Simulation summary

When an unsupported MgO(110) film (NaCl structure, Fm-3m, 16 cation layers) (no adsorbates) is calculated with r2SCAN+rVV10 (remark: not checked against measurements), the tensile (+) or compressive (−) surface stress along the cell's 2.96 Å axis is -4.75 N/m, the surface stress perpendicular to the 2.96 Å cell edge (tensile positive) is 6.95 N/m and the magnitude of the shear component of the surface stress along the 2.96 Å axis is 0.00 N/m.